Simulation summary

| Crystal | Space group | System | Method | Result |
|---|---|---|---|---|
| BaIrSiO<sub>6</sub> | P312 | -1% uniaxial strain along [11-20] | r2SCAN | lowest zone-centre optic mode frequency (negative when imaginary) 86.77 cm-1 |
| LiHf<sub>2</sub>Ti | P4/mmm | - | HSE06 | lowest zone-centre optic mode frequency (negative when imaginary) 86.09 cm-1 |
| L12 TiIr<sub>3</sub> | - | at 10 GPa | PBEsol | lowest zone-centre optic mode frequency (negative when imaginary) 142.9 cm-1 |
| ordered Si<sub>0.5</sub>Ge<sub>0.5</sub> | P-6m2 | - | r2SCAN | lowest zone-centre optic mode frequency (negative when imaginary) 57.10 cm-1; mean κ<sub>lat</sub> (T = 300 K) 45.84 W/mK; lattice thermal conductivity perpendicular to the c axis at room temperature 55.32 W/mK; κ<sub>L</sub> along the c axis at room temperature 26.87 W/mK; average κ<sub>L</sub> at room temperature (isotopically pure) 50.99 W/mK |
| Mg<sub>4</sub>ZnCdS<sub>6</sub> | C2/m | at 15 GPa | r2SCAN | lowest zone-centre optic mode frequency (negative when imaginary) 90.52 cm-1; average high-frequency dielectric constant 5.832; static refractive index n(0) averaged over directions 2.415 |
| rutile SnO<sub>2</sub> | - | -3.6% biaxial strain in the (100) plane | LDA | lowest zone-centre optic mode frequency (negative when imaginary) 131.2 cm-1 |
| AgAlSeTe | I2<sub>1</sub>2<sub>1</sub>2<sub>1</sub> | - | r2SCAN | lowest zone-centre optic mode frequency (negative when imaginary) 25.55 cm-1; mean κ<sub>lat</sub> (T = 300 K) 0.817 W/mK; average κ<sub>L</sub> at room temperature (isotopically pure) 0.819 W/mK |
| CuC<sub>2</sub>N<sub>2</sub>Se<sub>2</sub> | P-1 | - | rVV10 | lowest zone-centre optic mode frequency (negative when imaginary) 44.74 cm-1 |
| Mg3Rh2PdIn3 | P-62m | - | PET-OMat-S (machine-learned potential) | lowest zone-centre optic mode frequency (negative when imaginary) 78.24 cm-1 |
| rocksaline MgMoN<sub>2</sub> | - | - | PBEsol | lowest zone-centre optic mode frequency (negative when imaginary) 121.6 cm-1; mean κ<sub>lat</sub> (T = 300 K) 55.03 W/mK; lattice thermal conductivity perpendicular to the c axis at room temperature 68.21 W/mK; κ<sub>L</sub> along the c axis at room temperature 28.69 W/mK; average κ<sub>L</sub> at room temperature (isotopically pure) 67.63 W/mK |
| TaW<sub>3</sub>Mo<sub>4</sub> | Pmmm | - | PBEsol | lowest zone-centre optic mode frequency (negative when imaginary) 100.2 cm-1; λ 0.250; electron MFP at room temperature 19.46 nm |
| ZrSiC<sub>2</sub> | P3m1 | - | PBEsol | lowest zone-centre optic mode frequency (negative when imaginary) 166.3 cm-1 |
| MgAl<sub>2</sub>Se<sub>4</sub> | I422 | - | PBEsol | lowest zone-centre optic mode frequency (negative when imaginary) -110.8 cm-1 |
| HfNbAl<sub>4</sub> | F-43m | - | PET-MAD-S 1.6 (machine-learned potential) | lowest zone-centre optic mode frequency (negative when imaginary) 136.5 cm-1 |
| TaPd | P4/nmm | -1.5% biaxial strain in the (001) plane | HISS | lowest zone-centre optic mode frequency (negative when imaginary) 144.1 cm-1 |
| GaIn<sub>4</sub>As<sub>3</sub>P<sub>2</sub> | R3m | at 2 GPa | PET-OMat-S (machine-learned potential) | lowest zone-centre optic mode frequency (negative when imaginary) 32.13 cm-1 |